At the r²SCAN level, Au2In2Sn (Cmcm) shows a spectral width of the hyperbolic regime of 0.00 eV and an avg. Im ε_inter for λ from 800 to 2500 nm of 44.
According to r²SCAN+rVV10, BaS2F10 (C2/c) has an unsigned quadrupole coupling constant (QCC) of S of 26.1 MHz and a maximum sulfur nuclear quadrupole resonance (NQR) frequency of 13.1 MHz.
At the r²SCAN+rVV10 level, K2Se5S4 (P1) shows a calculated smallest direct band-gap energy Eg,dir of 1.29 eV.
At the r²SCAN level, CaCN2 (Pnma) shows a second-order elastic constant C44 of 20.1 GPa, a second-order elastic constant C55 of 33.0 GPa and a second-order elastic constant C66 of 23.6 GPa.
At the r²SCAN level, CuSc6S4 (Cmcm) shows a spectral width of the hyperbolic regime of 0.00 eV and an avg. Im ε_inter for λ from 800 to 2500 nm of 31.
According to r²SCAN, Na6Au2Ga (R-3m) has an average Bader volume of Na of 12.1 Å3, an average Bader volume of Au of 57.3 Å3 and an average Bader volume of Ga of 38.5 Å3.
According to r²SCAN+U, Li2TlCrF6 (C2/c) has an electron DOS effective mass of 2.8 m_0, a Nc at 300 K of 1.2e+20 cm⁻³, a ΔE to next CB (same spin) of 0.09 eV, a ΔE from CBM to opposite-spin CBM of 0.27 eV, a mh of 6.1 m_0 and a valence band DOS mass of 5.3 m_0.
At the r²SCAN level, Hf3Fe2In3 (P-62m) shows a calculated energy band gap of 0.0 eV.
According to r²SCAN+rVV10, Na4Ac3NpS8 (R-3m) has a Np spin moment magnitude (with SOC) of 3.56 μB and a total spin moment (SOC included) of 3.87 μB per formula unit.
At the r²SCAN level, Fe13Zn3 (Amm2) shows a partial DOS of Fe 3d states at EF per eV and Fe atom of 0.59 and a partial DOS of Zn 3d states at EF per eV and Zn atom of 0.022.
At the r²SCAN level, YFe4Ni8 (I4/mmm) shows a dNN(Fe–Fe) of 2.34 Å, a shortest Fe–Ni distance of 2.39 Å, a dNN(Ni–Ni) of 2.42 Å and a shortest Y–Ni distance of 2.94 Å.
At the r²SCAN+rVV10 level, NiPdSb6 (C2/m) shows a partial DOS of Ni 3d states at EF per eV and Ni atom of 0.78, a partial DOS of Pd 4d states at EF per eV and Pd atom of 0.40, a partial DOS of Sb 5s states at EF per eV and Sb atom of 0.11 and a partial DOS of Sb 5p states at EF per eV and Sb atom of 0.44.
According to r²SCAN+rVV10, BaCa2MgTe4 (Cmcm) has a second-order elastic constant C44 of 4.0 GPa, a second-order elastic constant C55 of 21.0 GPa and a second-order elastic constant C66 of 28.7 GPa.
At the r²SCAN level, Zr3Ni8Pt (R3m) shows a partial DOS of Zr 4d states at EF per eV and Zr atom of 0.54, a partial DOS of Ni 3d states at EF per eV and Ni atom of 0.64 and a partial DOS of Pt 5d states at EF per eV and Pt atom of 0.17.
According to r²SCAN, ScZr5 (P-62m) has a partial DOS of Sc 3d states at EF per eV and Sc atom of 0.41 and a partial DOS of Zr 4d states at EF per eV and Zr atom of 0.59.
According to r²SCAN, Ag2Zn (P-3m1) has a per-atom electron population of the occupied Ag(4d) states of 9.9, a band center ε_4d − EF of occupied Ag states of -5.00 eV, a per-atom electron population of the occupied Zn(3d) states of 10 and a band center ε_3d − EF of occupied Zn states of -7.63 eV.
At the r²SCAN level, CaTaVIr2 (I-4m2) shows a σ_abs/V for a small spherical nanoparticle in water at λ = 400–700 nm of 15 μm²/μm³ and a σ_abs/V for a small spherical nanoparticle in water at λ = 700–1350 nm of 6.8 μm²/μm³.
At the r²SCAN+rVV10 level, Tl2SeBr4Cl2 (I4/mmm) shows a formation energy of -0.7 eV/atom.
At the r²SCAN+rVV10 level, K3AsS3 (P2_13) shows a shear modulus G of 10.2 GPa, a Young's modulus E of 26.1 GPa, a Poisson's ratio σ of 0.28, a calculated density of 2.39 g/cm³, a bulk modulus B of 19.8 GPa and a universal elastic anisotropy index of 0.00.
At the r²SCAN level, Sc2Zn15Al2 (R-3m) shows a calculated energy band gap of 0.0 eV.
At the r²SCAN level, Ca2LaAu2 (P21/m) shows a density of states at the Fermi energy of 0.71 per eV per atom.
According to r²SCAN, Ti12Ga3Sn (Pmmm) has a density of states at the Fermi energy of 1.03 per eV per atom.
According to r²SCAN, NaCuTiSeS2 (Cmcm) has a reflectance at a wavelength of 450 nm of 21 %, a reflectance at a wavelength of 550 nm of 39 %, a reflectance at a wavelength of 633 nm of 42 % and a reflectance at a wavelength of 650 nm of 41 %.
At the r²SCAN level, Sc4ZnAl3 (R-3m) shows a Vzz at the Zn nucleus of 0.25 ×10²¹ V/m², an electric field gradient asymmetry η at the zinc nucleus of 0.00, an unsigned quadrupole coupling constant (QCC) of Zn of 0.746 MHz and a maximum zinc nuclear quadrupole resonance (NQR) frequency of 0.224 MHz.
At the r²SCAN level, Na2UGeO6 (P4_2/m) shows a per-atom electron population of the occupied Ge(4p) states of 1.0, a centroid of the occupied Ge 4p PDOS (E_VBM = 0) of -3.38 eV, a per-atom electron population of the occupied O(2p) states of 4.8 and a centroid of the occupied O 2p PDOS (E_VBM = 0) of -1.91 eV.
At the r²SCAN level, Nb3Cu2N (P4132) shows an ωp of 2.05 eV, a square root of the mean-square Fermi velocity of 1.78 ×10⁵ m/s and an interconnect figure of merit ρλ of 22.7 ×10⁻¹⁶ Ω m².
According to r²SCAN, Ca3Ni4Cu4 (I-43m) has a reflectance at a wavelength of 450 nm of 56 %, a reflectance at a wavelength of 550 nm of 57 %, a reflectance at a wavelength of 633 nm of 60 % and a reflectance at a wavelength of 650 nm of 60 %.
According to r²SCAN, FeCoP (P-62m) has an unscreened intraband plasma energy of 1.80 eV, a lowest of the three principal unscreened plasma energies of 1.43 eV, a lowest plasmon frequency of 23.84 eV, a negative of the ratio of the real to the imaginary part of the permittivity at 633 nm of 0.01, a solar absorptance of an opaque sample of 44 % and a visible light transmittance of a 10 nm film of 21 %.
At the r²SCAN level, Ag6Au2Zn (C2/m) shows an average Bader volume of Ag of 17.0 Å3, an average Bader volume of Au of 20.0 Å3 and an average Bader volume of Zn of 12.2 Å3.
According to r²SCAN, Hf3Ir2AuAl3 (P-62m) has a Re(ε) at 633 nm of 2.5 and an optical dielectric constant (imaginary part, 633 nm) of 28.
At the r²SCAN level, Ti2NbPd8 (C2/m) shows an average Bader volume of Ti of 9.5 Å3, an average Bader volume of Nb of 13.0 Å3 and an average Bader volume of Pd of 16.9 Å3.
At the r²SCAN level, D019 MoIr3 shows an ωp of 5.60 eV, a square root of the mean-square Fermi velocity of 5.50 ×10⁵ m/s, an interconnect figure of merit ρλ of 9.14 ×10⁻¹⁶ Ω m², a plasma frequency along the direction where it is lowest of 5.50 eV, a largest principal plasma frequency of 5.80 eV and a best-axis ρλ of 8.42 ×10⁻¹⁶ Ω m².